Calculated properties

When the gas-phase reaction TiCl4(NH3) → TiCl4 + NH3 is calculated with r2SCAN-D4//PBE0-D3(BJ) (remark: not checked against measurements), the BDE at 298 K is 64.5 kJ/mol.

When polar orthorhombic (Pca21) Hf0.5Zr0.5O2 with Y on 6.25% of the cation sites and compensating vacancies on 1.56% of the O sites ((001) film at -3% biaxial strain, one quasi-random Hf15Zr15Y2O63 cell, single domain, axis 1 the long one and 3 along the polarization as counted from fluorite) is calculated with DFT (r2SCAN) (remark: not checked against measurements), the stiffness coefficient C44 is 90 GPa, the stiffness coefficient C55 is 92 GPa and the stiffness coefficient C66 is 139 GPa.

When Ta(NH<sub>2</sub>)F<sub>5</sub>* dissociation to Ta(NH)F<sub>5</sub>* + H* over ε-TaN(10-11) with N termination is calculated with harmonic transition-state theory on RPBE//rev-vdW-DF2 (remark: the barrier may be far too high, as the path may not begin at the reactant's lowest pose; further bonds break past the saddle), the base-10 logarithm of the per-site reverse rate constant in s⁻¹ at 300 °C and unit coverages is -9.0.

We ran ωB97X-D3(BJ) on the transition state for gas-phase oxidative addition of H<sub>2</sub>O to MoCl<sub>4</sub> to give MoH(OH)Cl<sub>4</sub> (reaction path with 2S+1 = 1) and found that its O···H separation in the bond undergoing cleavage is 1.43 Å, its Mayer bond order (MBO) of the O–H bond being broken is 0.31, its d(Mo–O) of the forming bond is 2.05 Å, its BO_Mayer(Mo–O) of the forming bond is 0.72, its d(Mo–H) of the forming bond is 1.64 Å and its BO_Mayer(Mo–H) of the forming bond is 0.62.

When the reaction RuCpEt(CO)2 → Ru(C5H5)(CO)2* + Et* (RuCpEt(CO)2 = dicarbonyl(cyclopentadienyl)(ethyl)ruthenium) on bare C54-TiSi2(001) (1.57 nm² cell) is calculated with optB88-vdW//r2SCAN+rVV10 (remark: not checked against measurements; other bonds change too; the slab has a lower form), the reaction energy to the adsorbed products relative to the separated reactants (annealed surface) is -3.12 eV.

We ran RPBE on rescaled PBEsol geometries on an unsupported (100) film with a thickness of 0.78 nm, made of cubic Pt (platinum) (Fm-3m) (d = 4 ML, current parallel to [001], T = 300 K) (remark: not checked against measurements) and found that its conductance per unit width in the ballistic limit (Fermi energy shifted by -0.2 eV) is 15.7 G₀/nm, its conductance per unit width in the ballistic limit (Fermi energy shifted by -0.1 eV) is 15.2 G₀/nm, its conductance per unit width in the ballistic limit (Fermi energy shifted by +0.1 eV) is 13.8 G₀/nm and its conductance per unit width in the ballistic limit (Fermi energy shifted by +0.2 eV) is 11.7 G₀/nm.

We ran scalar-relativistic CCSD(T) on an isolated neutral Na–As atom pair (lowest state found, E(AB) − E(A) − E(B)) (remark: not checked against measurements) and found that its pair potential V(r) at r = 0.2 Å is 6958.9 eV, its pair potential V(r) at r = 0.25 Å is 4422.4 eV, its pair potential V(r) at r = 0.3 Å is 2898.7 eV, its pair potential V(r) at r = 0.35 Å is 1966.5 eV, its pair potential V(r) at r = 0.4 Å is 1375.4 eV and its pair potential V(r) at r = 0.45 Å is 990.5 eV.

When anatase-type TiO<sub>2</sub> containing 1 oxygen vacancy and 1 Ti-site Be for every 16 formula units (most stable configuration found, fully relaxed cell, P1 symmetry, ideal anatase axes with a ≤ b) is calculated with DFT (LDA) (remark: not checked against measurements; includes local shifts around the defects), the average polar shift of Ti in the a direction is 0.006 Å, the average b-axis polar displacement of titanium atoms is 0.038 Å and the average polar displacement of Ti along c is 0.029 Å.

We ran rev-vdW-DF2//r2SCAN+rVV10 on the reaction [C2H5O]* + Hf(NMe2)4 → NMe2* + [C2H5O]Hf(NMe2)3 (Hf(NMe2)4 = tetrakis(dimethylamido)hafnium) at a full inhibitor layer of ethanol (bound by EtOH → C2H5O* + ½ H2; 5.7 per nm²), less one molecule per cell, on Ru (0001), bare (1.57 nm² surface unit cell) (remark: not checked against measurements; from a constrained structure, not a true saddle; the top may be a constrained point on the way into the layer) and found that its saddle-point energy relative to the isolated reactants is 0.98 eV.

When the surface reaction C<sub>2</sub>H<sub>4</sub>* → CH<sub>2</sub>CH* + H* on the Al-terminated γ-TiAl(110) surface is calculated with harmonic transition-state theory on RPBE//rev-vdW-DF2, the base-10 logarithm of the per-site reverse rate constant in s⁻¹ at 300 °C and unit coverages is 3.1 and the log10 of the fraction of gas-phase collisions with the surface that lead to reaction at 300 °C is -11.6.

We ran HSE06 (partly with r2SCAN force constants) + T-matrix and Boltzmann transport on Pt on In's site in zinc-blende InP (F-43m) (charge -1, no free-carrier scattering, 1e20 defects/cm³) (remark: the same calculation in r2SCAN missed its lab check on dopants that give free carriers; rough, as its electronic state depends on the k-points; the force constants are rough) and found that its LTC at room temperature with the defect modelled solely by its mass difference ΔM is 34.4 W/m-K.

When chromium replacing silicon (Cr<sub>Si</sub>) in quartz (silicon dioxide) (P3<sub>2</sub>21) (charge +1, spin 1/2, about C2 symmetry, nucleus: Cr with 4 O at 1.67 to 1.68 Å, part of the defect and with the most spin) is calculated with PBEsol on HSE06 geometries (remark: not checked against measurements), the ⁵³Cr quadrupole coupling constant is 28.9 MHz.